{"compound": "Si(110), with one H on each top Si atom", "system": "etch step (*Si)(*SiH)Si(OH)2 + H2O(g) + NH3(g) → (*Si)Si(OH)3 + *SiH2 + NH3(g) (H2O breaking the Si-Si chain bond, with NH3 as the proton's relay; once the site has reacted with 1 H2O), 1.25 nm² cell", "method": "r2SCAN+rVV10", "ΔE_ZPE (coadsorption of both molecules, before reaction) [eV]": 0.16}
{"compound": "tetragonal α-cristobalite SiO2(101) slab covered by 2.4 OSi(CH3)3 and 2.4 OH per nm²", "system": "etch step (*O)Si(CH3)3 + HF(g) + NH3(g) → (*O)SiF(CH3)2 + CH4(g) + NH3(g) (HF replacing CH3, with NH3 as the proton's relay), cell area 1.63 nm²", "method": "r2SCAN+rVV10", "remark": "a proton is already shared or passed in the adsorbed state", "ZPVE correction to the pre-reaction co-adsorption energy of both molecules [eV]": 0.18}
{"compound": "β-Si3N4(0001), surface coverage 6.0 NH2 nm⁻² and 6.0 NH nm⁻²", "system": "reaction N-AlCl2* + NH3 + NH3 → N-AlCl(NH2)* + NH3·HCl (co-reactant's ligand exchange; following N-H* + AlCl3 → N-AlCl2* + HCl; the grafted Al is bonded to one N and two NH2 of the surface), surface supercell of 1.50 nm²", "method": "r2SCAN+rVV10", "zero-point correction to the co-adsorption energy of both molecules before reaction [eV]": 0.16}